Relaxed structures from a DFT study of Ti on Ta's site at the ⟨100⟩ edge dislocation in Ta (Im-3m)

They can include metastable forms and reference structures, such as a clean host or a free molecule. Learned potentials proposed many of the starting structures, and made any amorphous part.

The defect in the dipole's cell (Ta407Ti), relaxed in PBEsol with the first 200 atoms held:
408
Lattice="28.0768 0 0 0.112 27.8346 2.3206 0 0 9.2825" pbc="T T T"
Ta 12.309 1.242 2.318
Ta 5.327 1.472 2.318
Ta 8.729 1.502 2.318
Ta 14.313 3.249 2.318
Ta 27.883 3.274 2.318
Ta 3.347 3.497 2.319
Ta 10.697 3.538 2.317
Ta 7.019 3.828 2.317
Ta 16.106 5.436 2.319
Ta 19.435 5.353 2.319
Ta 22.764 5.365 2.319
Ta 26.097 5.458 2.318
Ta 1.37 5.593 2.318
Ta 12.763 5.572 2.317
Ta 4.778 5.749 2.321
Ta 9.258 5.774 2.313
Ta 17.836 7.697 2.318
Ta 21.106 7.659 2.319
Ta 24.381 7.711 2.319
Ta 14.589 7.81 2.318
Ta 27.636 7.831 2.318
Ta 2.739 8.019 2.319
Ta 11.427 8.005 2.315
Ta 5.71 8.284 2.317
Ta 8.484 8.375 2.315
Ta 19.503 10.005 2.319
Ta 22.727 10.01 2.32
Ta 16.317 10.117 2.317
Ta 25.921 10.127 2.32
Ta 0.963 10.323 2.319
Ta 13.211 10.316 2.317
Ta 4.005 10.595 2.318
Ta 10.188 10.617 2.316
Ta 7.082 10.804 2.316
Ta 2.404 12.882 2.318
Ta 11.787 12.89 2.317
Ta 5.515 13.109 2.318
Ta 8.672 13.114 2.316
Ta 3.933 15.4 2.317
Ta 10.266 15.406 2.318
Ta 7.101 15.495 2.317
Ta 5.497 17.825 2.317
Ta 8.721 17.83 2.318
Ta 7.118 20.176 2.318
Ta 5.461 22.47 2.318
Ta 8.789 22.482 2.318
Ta 7.131 24.783 2.318
Ta 5.442 27.041 2.318
Ta 8.841 27.06 2.318
Ta 3.553 1.359 4.638
Ta 10.469 1.425 4.638
Ta 7.043 1.525 4.638
Ta 1.551 3.376 4.639
Ta 12.562 3.352 4.638
Ta 5.207 3.688 4.639
Ta 8.789 3.801 4.638
Ta 17.769 5.387 4.64
Ta 24.431 5.407 4.639
Ta 14.436 5.5 4.639
Ta 27.765 5.52 4.638
Ta 11.097 5.629 4.637
Ta 3.053 5.663 4.64
Ta 6.778 5.936 4.645
Ta 16.206 7.748 4.639
Ta 19.47 7.666 4.639
Ta 22.744 7.674 4.64
Ta 26.014 7.767 4.639
Ta 1.161 7.909 4.639
Ta 12.992 7.902 4.637
Ta 4.266 8.111 4.638
Ta 9.918 8.076 4.635
Ta 7.119 8.6 4.637
Ta 17.903 10.046 4.639
Ta 21.115 9.994 4.641
Ta 24.33 10.056 4.641
Ta 14.75 10.207 4.638
Ta 27.495 10.216 4.64
Ta 2.487 10.444 4.639
Ta 11.692 10.442 4.636
Ta 5.509 10.768 4.638
Ta 8.679 10.779 4.637
Ta 0.867 12.76 4.639
Ta 13.315 12.758 4.638
Ta 3.943 13.016 4.638
Ta 10.246 13.026 4.637
Ta 7.096 13.143 4.637
Ta 11.829 15.316 4.639
Ta 5.514 15.464 4.637
Ta 8.687 15.472 4.638
Ta 3.894 17.779 4.637
Ta 7.109 17.841 4.638
Ta 10.322 17.789 4.639
Ta 5.48 20.161 4.638
Ta 8.754 20.169 4.639
Ta 7.124 22.491 4.639
Ta 5.441 24.76 4.639
Ta 8.823 24.775 4.639
Ta 3.726 26.98 4.638
Ta 10.546 27.007 4.639
Ta 7.143 27.07 4.639
Ta 12.309 1.242 6.959
Ta 5.327 1.472 6.959
Ta 8.729 1.501 6.959
Ta 14.313 3.249 6.96
Ta 27.883 3.274 6.959
Ta 3.347 3.497 6.96
Ta 10.697 3.538 6.958
Ta 7.019 3.828 6.959
Ta 16.106 5.436 6.96
Ta 19.435 5.353 6.96
Ta 22.764 5.365 6.96
Ta 26.097 5.458 6.959
Ta 1.37 5.593 6.959
Ta 12.763 5.572 6.958
Ta 4.778 5.749 6.962
Ta 9.258 5.774 6.954
Ta 17.836 7.697 6.96
Ta 21.106 7.659 6.961
Ta 24.381 7.711 6.96
Ta 14.589 7.81 6.959
Ta 27.636 7.831 6.959
Ta 2.739 8.019 6.96
Ta 11.427 8.005 6.956
Ta 5.71 8.284 6.958
Ta 8.484 8.375 6.956
Ta 19.503 10.005 6.96
Ta 22.727 10.01 6.962
Ta 16.317 10.117 6.959
Ta 25.921 10.127 6.961
Ta 0.963 10.323 6.96
Ta 13.211 10.316 6.958
Ta 4.005 10.595 6.959
Ta 10.188 10.617 6.957
Ta 7.082 10.804 6.958
Ta 2.404 12.882 6.959
Ta 11.787 12.89 6.958
Ta 5.515 13.109 6.959
Ta 8.672 13.114 6.957
Ta 3.933 15.4 6.958
Ta 10.266 15.406 6.959
Ta 7.101 15.495 6.958
Ta 5.497 17.825 6.958
Ta 8.721 17.83 6.959
Ta 7.118 20.176 6.959
Ta 5.461 22.47 6.96
Ta 8.789 22.482 6.959
Ta 7.131 24.783 6.959
Ta 5.442 27.041 6.959
Ta 8.841 27.06 6.96
Ta 3.553 1.359 9.279
Ta 10.469 1.425 9.279
Ta 7.043 1.525 9.279
Ta 1.551 3.376 9.28
Ta 12.562 3.352 9.279
Ta 5.206 3.688 9.28
Ta 8.789 3.801 9.279
Ta 17.769 5.387 9.281
Ta 24.431 5.407 9.279
Ta 14.436 5.5 9.28
Ta 27.765 5.52 9.279
Ta 11.097 5.629 9.277
Ta 3.053 5.663 9.281
Ta 6.778 5.936 9.285
Ta 16.206 7.748 9.28
Ta 19.47 7.666 9.28
Ta 22.744 7.674 9.281
Ta 26.014 7.767 9.28
Ta 1.161 7.909 9.28
Ta 12.992 7.902 9.277
Ta 4.266 8.111 9.279
Ta 9.918 8.076 9.276
Ta 7.119 8.6 9.277
Ta 17.903 10.046 9.279
Ta 21.115 9.994 9.281
Ta 24.33 10.056 9.282
Ta 14.75 10.207 9.279
Ta 27.495 10.216 9.28
Ta 2.487 10.444 9.28
Ta 11.692 10.442 9.277
Ta 5.509 10.768 9.279
Ta 8.679 10.779 9.277
Ta 0.867 12.76 9.28
Ta 13.315 12.758 9.279
Ta 3.943 13.016 9.279
Ta 10.246 13.026 9.278
Ta 7.096 13.143 9.278
Ta 11.829 15.316 9.28
Ta 5.514 15.464 9.278
Ta 8.687 15.472 9.279
Ta 3.894 17.779 9.278
Ta 7.109 17.841 9.278
Ta 10.322 17.789 9.28
Ta 5.48 20.161 9.279
Ta 8.754 20.169 9.28
Ta 7.125 22.491 9.279
Ta 5.441 24.76 9.28
Ta 8.823 24.775 9.28
Ta 3.726 26.98 9.279
Ta 10.546 27.007 9.279
Ta 7.143 27.07 9.279
Ta 19.387 0.775 2.318
Ta 22.783 0.79 2.318
Ta 15.948 0.918 2.319
Ta 26.235 0.949 2.319
Ta 1.738 1.215 2.318
Ta 17.716 3.101 2.318
Ta 21.094 3.051 2.319
Ta 24.468 3.121 2.318
Ta 21.123 12.341 2.32
Ta 17.959 12.429 2.319
Ta 24.291 12.436 2.32
Ta 14.852 12.637 2.318
Ta 27.404 12.64 2.319
Ta 19.553 14.724 2.32
Ta 22.709 14.728 2.32
Ta 16.44 14.945 2.319
Ta 25.821 14.951 2.319
Ta 0.821 15.193 2.318
Ta 13.374 15.197 2.318
Ta 21.142 17.037 2.319
Ta 18.041 17.22 2.318
Ta 24.223 17.237 2.32
Ta 15.014 17.517 2.319
Ta 27.262 17.512 2.318
Ta 2.304 17.707 2.317
Ta 11.908 17.717 2.319
Ta 19.742 19.476 2.312
Ta 22.52 19.538 2.339
Ta 16.797 19.825 2.322
Ta 25.49 19.816 2.319
Ta 0.593 20.004 2.319
Ta 13.635 20.022 2.318
Ta 3.845 20.123 2.318
Ta 10.388 20.137 2.318
Ta 23.44 22.088 2.295
Ta 26.858 22.239 2.324
Ta 15.461 22.259 2.318
Ta 2.13 22.378 2.32
Ta 12.118 22.398 2.317
Ta 21.194 24.002 2.313
Ta 17.509 24.308 2.322
Ta 24.871 24.329 2.312
Ta 0.342 24.561 2.32
Ta 13.913 24.585 2.317
Ta 3.757 24.714 2.319
Ta 10.51 24.733 2.318
Ta 19.494 26.335 2.319
Ta 22.893 26.352 2.313
Ta 15.907 26.6 2.32
Ta 26.479 26.616 2.317
Ta 1.983 26.882 2.318
Ta 12.273 26.92 2.317
Ta 18.941 22.072 2.363
Ta 17.678 0.832 4.638
Ta 21.084 0.762 4.64
Ta 24.496 0.852 4.641
Ta 14.158 1.062 4.639
Ta 28.012 1.077 4.639
Ta 19.402 3.06 4.639
Ta 22.784 3.073 4.64
Ta 16.023 3.166 4.638
Ta 26.163 3.187 4.639
Ta 21.1 5.343 4.639
Ta 19.537 12.364 4.64
Ta 22.71 12.371 4.641
Ta 16.396 12.519 4.639
Ta 25.857 12.526 4.64
Ta 21.13 14.692 4.641
Ta 17.98 14.809 4.641
Ta 24.28 14.819 4.64
Ta 14.91 15.075 4.639
Ta 27.357 15.073 4.639
Ta 2.368 15.308 4.638
Ta 19.545 17.056 4.641
Ta 22.713 17.07 4.64
Ta 16.532 17.389 4.642
Ta 25.741 17.388 4.639
Ta 0.731 17.617 4.638
Ta 13.475 17.626 4.64
Ta 21.092 19.237 4.641
Ta 18.298 19.748 4.643
Ta 23.966 19.728 4.64
Ta 15.228 19.929 4.641
Ta 27.064 19.925 4.639
Ta 2.211 20.068 4.639
Ta 12.017 20.085 4.639
Ta 21.453 21.898 4.64
Ta 17.114 22.203 4.642
Ta 25.165 22.176 4.639
Ta 0.459 22.315 4.64
Ta 13.784 22.333 4.639
Ta 3.794 22.428 4.639
Ta 10.456 22.447 4.638
Ta 19.432 24.046 4.64
Ta 23.017 24.138 4.639
Ta 15.651 24.486 4.64
Ta 26.667 24.458 4.639
Ta 2.06 24.648 4.639
Ta 12.201 24.67 4.639
Ta 21.186 26.31 4.639
Ta 17.748 26.417 4.639
Ta 24.664 26.468 4.639
Ta 0.203 26.755 4.639
Ta 14.058 26.778 4.639
Ta 22.522 19.536 6.942
Ta 18.938 22.074 6.93
Ta 19.385 0.777 6.959
Ta 22.785 0.789 6.96
Ta 15.947 0.919 6.96
Ta 26.234 0.947 6.96
Ta 1.74 1.216 6.959
Ta 17.716 3.102 6.96
Ta 21.092 3.05 6.96
Ta 24.47 3.12 6.959
Ta 21.123 12.342 6.962
Ta 17.959 12.429 6.96
Ta 24.291 12.436 6.962
Ta 14.852 12.637 6.959
Ta 27.404 12.64 6.96
Ta 19.553 14.724 6.963
Ta 22.709 14.728 6.96
Ta 16.44 14.945 6.962
Ta 25.821 14.951 6.961
Ta 0.821 15.193 6.96
Ta 13.373 15.197 6.96
Ta 21.142 17.037 6.962
Ta 18.041 17.22 6.964
Ta 24.224 17.236 6.959
Ta 15.014 17.517 6.962
Ta 27.262 17.511 6.96
Ta 2.304 17.707 6.958
Ta 11.908 17.717 6.961
Ta 19.744 19.477 6.973
Ta 16.797 19.824 6.963
Ta 25.49 19.815 6.959
Ta 0.592 20.004 6.96
Ta 13.635 20.022 6.962
Ta 3.845 20.123 6.958
Ta 10.388 20.137 6.96
Ta 23.44 22.088 6.982
Ta 26.858 22.239 6.955
Ta 15.461 22.259 6.963
Ta 2.13 22.378 6.96
Ta 12.118 22.398 6.96
Ta 21.194 24.003 6.966
Ta 17.508 24.309 6.957
Ta 24.871 24.329 6.965
Ta 0.341 24.561 6.958
Ta 13.912 24.584 6.961
Ta 3.757 24.714 6.959
Ta 10.51 24.733 6.96
Ta 19.494 26.335 6.959
Ta 22.893 26.352 6.965
Ta 15.906 26.6 6.959
Ta 26.478 26.616 6.961
Ta 1.983 26.882 6.958
Ta 12.274 26.92 6.96
Ta 17.679 0.832 9.281
Ta 21.084 0.762 9.279
Ta 24.496 0.852 9.279
Ta 14.158 1.062 9.28
Ta 28.012 1.077 9.28
Ta 19.402 3.06 9.28
Ta 22.783 3.073 9.279
Ta 16.023 3.166 9.281
Ta 26.164 3.187 9.279
Ta 21.1 5.343 9.281
Ta 19.537 12.366 9.281
Ta 22.71 12.371 9.283
Ta 16.397 12.52 9.28
Ta 25.857 12.526 9.281
Ta 21.13 14.696 9.282
Ta 17.982 14.813 9.282
Ta 24.281 14.818 9.281
Ta 14.91 15.075 9.281
Ta 27.357 15.075 9.281
Ta 2.367 15.308 9.279
Ta 19.558 17.071 9.282
Ta 22.718 17.074 9.281
Ta 16.534 17.389 9.283
Ta 25.736 17.391 9.28
Ta 0.731 17.618 9.28
Ta 13.475 17.626 9.281
Ta 21.149 19.252 9.282
Ta 18.316 19.746 9.283
Ta 23.963 19.743 9.281
Ta 15.236 19.933 9.282
Ta 27.069 19.919 9.28
Ta 2.213 20.067 9.28
Ta 12.018 20.085 9.28
Ti 21.184 21.89 9.281
Ta 17.143 22.196 9.283
Ta 25.206 22.177 9.28
Ta 0.465 22.313 9.281
Ta 13.789 22.334 9.28
Ta 3.793 22.428 9.281
Ta 10.456 22.448 9.279
Ta 19.392 24.067 9.281
Ta 22.975 24.096 9.281
Ta 15.67 24.476 9.281
Ta 26.685 24.464 9.28
Ta 2.062 24.647 9.28
Ta 12.202 24.67 9.28
Ta 21.185 26.299 9.28
Ta 17.741 26.428 9.281
Ta 24.657 26.454 9.281
Ta 0.209 26.757 9.28
Ta 14.064 26.775 9.28

The defect in the dipole's cell (Ta407Ti), relaxed in PBEsol with the first 194 atoms held:
408
Lattice="28.0768 0 0 0.112 27.8346 2.3206 0 0 9.2825" pbc="T T T"
Ta 19.383 0.775 2.318
Ta 22.782 0.793 2.319
Ta 15.951 0.914 2.319
Ta 26.24 0.953 2.319
Ta 17.715 3.101 2.318
Ta 21.093 3.052 2.319
Ta 24.468 3.122 2.318
Ta 14.313 3.249 2.318
Ta 27.883 3.274 2.318
Ta 3.347 3.497 2.319
Ta 10.697 3.538 2.317
Ta 7.019 3.828 2.317
Ta 16.106 5.436 2.319
Ta 19.435 5.353 2.319
Ta 22.764 5.365 2.319
Ta 26.097 5.458 2.318
Ta 1.37 5.593 2.318
Ta 12.763 5.572 2.317
Ta 4.778 5.749 2.321
Ta 9.258 5.774 2.313
Ta 17.836 7.697 2.318
Ta 21.106 7.659 2.319
Ta 24.381 7.711 2.319
Ta 14.589 7.81 2.318
Ta 27.636 7.831 2.318
Ta 2.739 8.019 2.319
Ta 11.427 8.005 2.315
Ta 5.71 8.284 2.317
Ta 8.484 8.375 2.315
Ta 19.503 10.005 2.319
Ta 22.727 10.01 2.32
Ta 16.317 10.117 2.317
Ta 25.921 10.127 2.32
Ta 0.963 10.323 2.319
Ta 13.211 10.316 2.317
Ta 21.123 12.34 2.32
Ta 17.958 12.429 2.319
Ta 24.292 12.435 2.32
Ta 19.552 14.721 2.321
Ta 22.71 14.726 2.319
Ta 21.143 17.031 2.32
Ta 19.74 19.46 2.322
Ta 22.514 19.551 2.32
Ta 18.967 22.061 2.325
Ta 23.446 22.086 2.318
Ta 21.206 24.007 2.319
Ta 19.495 26.333 2.319
Ta 22.897 26.362 2.319
Ta 17.678 0.828 4.639
Ta 21.081 0.765 4.639
Ta 24.498 0.855 4.64
Ta 19.401 3.06 4.639
Ta 22.783 3.075 4.639
Ta 16.023 3.164 4.639
Ta 26.164 3.188 4.639
Ta 1.551 3.376 4.639
Ta 12.562 3.352 4.638
Ta 5.207 3.688 4.639
Ta 8.789 3.801 4.638
Ta 21.1 5.344 4.639
Ta 17.769 5.387 4.64
Ta 24.431 5.407 4.639
Ta 14.436 5.5 4.639
Ta 27.765 5.52 4.638
Ta 11.097 5.629 4.637
Ta 3.053 5.663 4.64
Ta 6.778 5.936 4.645
Ta 16.206 7.748 4.639
Ta 19.47 7.666 4.639
Ta 22.744 7.674 4.64
Ta 26.014 7.767 4.639
Ta 1.161 7.909 4.639
Ta 12.992 7.902 4.637
Ta 4.266 8.111 4.638
Ta 9.918 8.076 4.635
Ta 7.119 8.6 4.637
Ta 17.903 10.046 4.639
Ta 21.115 9.994 4.641
Ta 24.33 10.056 4.641
Ta 14.75 10.207 4.638
Ta 27.495 10.216 4.64
Ta 19.537 12.363 4.64
Ta 22.71 12.371 4.641
Ta 16.396 12.52 4.639
Ta 25.858 12.526 4.64
Ta 21.129 14.691 4.641
Ta 17.979 14.809 4.641
Ta 24.281 14.818 4.64
Ta 19.545 17.056 4.641
Ta 22.715 17.067 4.64
Ta 21.105 19.235 4.641
Ta 21.446 21.899 4.638
Ta 19.435 24.034 4.64
Ta 23.018 24.146 4.639
Ta 21.181 26.31 4.64
Ta 17.755 26.41 4.64
Ta 24.671 26.476 4.64
Ta 19.383 0.775 6.96
Ta 22.782 0.793 6.96
Ta 15.951 0.914 6.96
Ta 26.24 0.953 6.96
Ta 17.715 3.101 6.96
Ta 21.093 3.052 6.96
Ta 24.468 3.122 6.959
Ta 14.313 3.249 6.96
Ta 27.883 3.274 6.959
Ta 3.347 3.497 6.96
Ta 10.697 3.538 6.958
Ta 7.019 3.828 6.959
Ta 16.106 5.436 6.96
Ta 19.435 5.353 6.96
Ta 22.764 5.365 6.96
Ta 26.097 5.458 6.959
Ta 1.37 5.593 6.959
Ta 12.763 5.572 6.958
Ta 4.778 5.749 6.962
Ta 9.258 5.774 6.954
Ta 17.836 7.697 6.96
Ta 21.106 7.659 6.961
Ta 24.381 7.711 6.96
Ta 14.589 7.81 6.959
Ta 27.636 7.831 6.959
Ta 2.739 8.019 6.96
Ta 11.427 8.005 6.956
Ta 5.71 8.284 6.958
Ta 8.484 8.375 6.956
Ta 19.503 10.005 6.96
Ta 22.727 10.01 6.962
Ta 16.317 10.117 6.959
Ta 25.921 10.127 6.961
Ta 0.963 10.323 6.96
Ta 13.211 10.316 6.958
Ta 21.123 12.34 6.962
Ta 17.958 12.429 6.96
Ta 24.292 12.435 6.961
Ta 19.552 14.721 6.962
Ta 22.71 14.726 6.961
Ta 21.143 17.031 6.961
Ta 19.741 19.461 6.963
Ta 22.515 19.551 6.961
Ta 18.966 22.062 6.966
Ta 23.446 22.086 6.959
Ta 21.206 24.007 6.961
Ta 19.495 26.333 6.96
Ta 22.897 26.362 6.96
Ta 17.678 0.828 9.28
Ta 21.081 0.765 9.28
Ta 24.498 0.855 9.281
Ta 19.401 3.06 9.28
Ta 22.783 3.075 9.28
Ta 16.023 3.164 9.28
Ta 26.164 3.188 9.28
Ta 1.551 3.376 9.28
Ta 12.562 3.352 9.279
Ta 5.206 3.688 9.28
Ta 8.789 3.801 9.279
Ta 21.1 5.343 9.28
Ta 17.769 5.387 9.281
Ta 24.431 5.407 9.279
Ta 14.436 5.5 9.28
Ta 27.765 5.52 9.279
Ta 11.097 5.629 9.277
Ta 3.053 5.663 9.281
Ta 6.778 5.936 9.285
Ta 16.206 7.748 9.28
Ta 19.47 7.666 9.28
Ta 22.744 7.674 9.281
Ta 26.014 7.767 9.28
Ta 1.161 7.909 9.28
Ta 12.992 7.902 9.277
Ta 4.266 8.111 9.279
Ta 9.918 8.076 9.276
Ta 7.119 8.6 9.277
Ta 17.903 10.046 9.279
Ta 21.115 9.994 9.281
Ta 24.33 10.056 9.282
Ta 14.75 10.207 9.279
Ta 27.495 10.216 9.28
Ta 19.537 12.363 9.281
Ta 22.71 12.371 9.282
Ta 16.395 12.52 9.279
Ta 25.858 12.526 9.28
Ta 21.129 14.691 9.282
Ta 17.979 14.809 9.282
Ta 24.282 14.818 9.281
Ta 19.545 17.056 9.282
Ta 22.715 17.067 9.281
Ta 21.105 19.235 9.282
Ta 21.447 21.899 9.277
Ta 19.435 24.034 9.281
Ta 23.018 24.146 9.28
Ta 21.181 26.31 9.28
Ta 17.755 26.41 9.281
Ta 24.671 26.476 9.281
Ta 1.74 1.215 2.318
Ta 12.308 1.243 2.318
Ta 5.327 1.472 2.318
Ta 8.729 1.501 2.318
Ta 4.005 10.596 2.318
Ta 10.188 10.618 2.316
Ta 7.081 10.805 2.317
Ta 14.851 12.637 2.318
Ta 27.404 12.641 2.319
Ta 2.404 12.882 2.318
Ta 11.786 12.891 2.317
Ta 5.515 13.11 2.318
Ta 8.672 13.115 2.316
Ta 16.437 14.945 2.32
Ta 25.821 14.953 2.319
Ta 0.821 15.194 2.318
Ta 13.373 15.198 2.319
Ta 3.934 15.4 2.317
Ta 10.265 15.407 2.318
Ta 7.101 15.494 2.317
Ta 18.035 17.218 2.32
Ta 24.22 17.239 2.319
Ta 15.013 17.52 2.32
Ta 27.262 17.513 2.319
Ta 2.305 17.707 2.318
Ta 11.906 17.717 2.319
Ta 5.499 17.827 2.316
Ta 8.718 17.832 2.317
Ta 16.797 19.83 2.322
Ta 25.486 19.816 2.319
Ta 0.591 20.004 2.319
Ta 13.634 20.025 2.319
Ta 3.845 20.123 2.319
Ta 10.387 20.137 2.318
Ta 7.118 20.176 2.317
Ta 26.855 22.241 2.319
Ta 15.46 22.263 2.32
Ta 2.129 22.377 2.32
Ta 12.117 22.399 2.318
Ta 5.463 22.468 2.319
Ta 8.787 22.479 2.317
Ta 17.526 24.297 2.319
Ta 24.878 24.337 2.318
Ta 0.341 24.56 2.319
Ta 13.911 24.586 2.318
Ta 3.757 24.712 2.319
Ta 10.509 24.733 2.318
Ta 7.132 24.784 2.318
Ta 15.915 26.592 2.319
Ta 26.484 26.619 2.319
Ta 1.985 26.881 2.318
Ta 12.273 26.921 2.318
Ta 5.443 27.039 2.318
Ta 8.84 27.057 2.318
Ta 14.161 1.058 4.639
Ta 28.017 1.078 4.639
Ta 3.553 1.358 4.638
Ta 10.47 1.424 4.638
Ta 7.043 1.524 4.638
Ta 2.487 10.445 4.64
Ta 11.692 10.442 4.636
Ta 5.509 10.768 4.638
Ta 8.679 10.779 4.637
Ta 0.867 12.761 4.639
Ta 13.314 12.759 4.638
Ta 3.944 13.018 4.639
Ta 10.245 13.028 4.637
Ta 7.096 13.144 4.638
Ta 14.909 15.077 4.64
Ta 27.358 15.075 4.639
Ta 2.368 15.31 4.638
Ta 11.828 15.317 4.639
Ta 5.515 15.467 4.638
Ta 8.686 15.475 4.639
Ta 16.531 17.394 4.642
Ta 25.738 17.391 4.639
Ta 0.731 17.619 4.639
Ta 13.473 17.629 4.64
Ta 3.897 17.78 4.637
Ta 10.319 17.79 4.639
Ta 7.11 17.851 4.647
Ta 23.958 19.724 4.64
Ta 18.306 19.759 4.643
Ta 15.23 19.933 4.642
Ta 27.065 19.925 4.64
Ta 2.215 20.068 4.64
Ta 12.013 20.086 4.639
Ta 5.482 20.162 4.636
Ta 8.753 20.17 4.635
Ta 17.127 22.206 4.642
Ta 25.172 22.171 4.639
Ta 0.461 22.314 4.641
Ta 13.786 22.334 4.639
Ta 3.795 22.427 4.64
Ta 10.454 22.448 4.637
Ta 7.125 22.48 4.65
Ta 15.661 24.483 4.64
Ta 26.674 24.458 4.639
Ta 2.061 24.645 4.639
Ta 12.201 24.669 4.638
Ta 5.443 24.756 4.64
Ta 8.822 24.771 4.639
Ta 0.208 26.756 4.639
Ta 14.062 26.776 4.639
Ta 3.728 26.979 4.638
Ta 10.545 27.006 4.638
Ta 7.143 27.069 4.639
Ta 1.74 1.215 6.959
Ta 12.308 1.242 6.959
Ta 5.328 1.472 6.959
Ta 8.729 1.501 6.959
Ta 4.005 10.596 6.96
Ta 10.188 10.618 6.958
Ta 7.081 10.804 6.958
Ta 14.851 12.638 6.959
Ta 27.404 12.641 6.96
Ta 2.404 12.883 6.959
Ta 11.786 12.892 6.958
Ta 5.515 13.109 6.959
Ta 8.671 13.114 6.958
Ta 16.437 14.945 6.961
Ta 25.821 14.953 6.96
Ta 0.821 15.194 6.959
Ta 13.372 15.199 6.96
Ta 3.933 15.399 6.958
Ta 10.265 15.406 6.959
Ta 7.101 15.496 6.958
Ta 18.036 17.218 6.962
Ta 24.22 17.239 6.96
Ta 15.011 17.52 6.961
Ta 27.263 17.512 6.96
Ta 2.308 17.709 6.959
Ta 11.903 17.72 6.961
Ta 5.498 17.825 6.958
Ta 8.721 17.829 6.959
Ta 16.797 19.83 6.964
Ta 25.486 19.815 6.96
Ta 0.589 20.002 6.961
Ta 13.635 20.024 6.961
Ta 3.86 20.124 6.959
Ta 10.371 20.137 6.959
Ti 7.119 20.18 6.958
Ta 26.856 22.241 6.96
Ta 15.459 22.262 6.961
Ta 2.131 22.376 6.961
Ta 12.114 22.398 6.959
Ta 5.458 22.473 6.96
Ta 8.792 22.485 6.959
Ta 17.526 24.297 6.96
Ta 24.878 24.337 6.959
Ta 0.343 24.56 6.96
Ta 13.91 24.585 6.959
Ta 3.757 24.712 6.96
Ta 10.509 24.733 6.96
Ta 7.132 24.781 6.959
Ta 15.915 26.592 6.96
Ta 26.485 26.619 6.96
Ta 1.986 26.88 6.959
Ta 12.273 26.92 6.959
Ta 5.443 27.041 6.959
Ta 8.84 27.059 6.96
Ta 14.161 1.058 9.28
Ta 28.016 1.079 9.281
Ta 3.553 1.359 9.28
Ta 10.469 1.425 9.279
Ta 7.043 1.524 9.28
Ta 2.487 10.445 9.281
Ta 11.692 10.442 9.278
Ta 5.509 10.768 9.28
Ta 8.679 10.779 9.278
Ta 0.867 12.761 9.28
Ta 13.314 12.759 9.279
Ta 3.943 13.018 9.28
Ta 10.245 13.028 9.278
Ta 7.096 13.144 9.279
Ta 14.909 15.077 9.28
Ta 27.358 15.075 9.28
Ta 2.368 15.31 9.28
Ta 11.828 15.317 9.281
Ta 5.515 15.467 9.277
Ta 8.686 15.475 9.279
Ta 16.532 17.394 9.283
Ta 25.738 17.391 9.28
Ta 0.731 17.619 9.279
Ta 13.473 17.629 9.281
Ta 3.896 17.78 9.278
Ta 10.319 17.79 9.28
Ta 7.109 17.851 9.269
Ta 23.958 19.724 9.281
Ta 18.307 19.759 9.283
Ta 15.231 19.933 9.283
Ta 27.065 19.925 9.281
Ta 2.215 20.068 9.28
Ta 12.014 20.086 9.28
Ta 5.481 20.162 9.282
Ta 8.753 20.169 9.281
Ta 17.127 22.206 9.283
Ta 25.172 22.171 9.28
Ta 0.461 22.314 9.281
Ta 13.786 22.334 9.28
Ta 3.795 22.427 9.281
Ta 10.454 22.447 9.279
Ta 7.125 22.481 9.268
Ta 15.661 24.483 9.281
Ta 26.674 24.458 9.28
Ta 2.062 24.645 9.281
Ta 12.201 24.669 9.28
Ta 5.443 24.756 9.28
Ta 8.822 24.771 9.279
Ta 0.209 26.755 9.28
Ta 14.062 26.776 9.28
Ta 3.728 26.979 9.28
Ta 10.545 27.006 9.28
Ta 7.143 27.069 9.28
